Computed values

[DFT-r2SCAN] GaIn2Ir2 (space group Ibam, orthorhombic): volume-normalized absorption cross section of a small nanosphere in water (400–700 nm) = 17 μm²/μm³, volume-normalized absorption cross section of a small nanosphere in water (700–1350 nm) = 7.2 μm²/μm³
[DFT-HSE06] AuLiI2 (space group R-3m, rhombohedral): calculated E_gap = 3.2 eV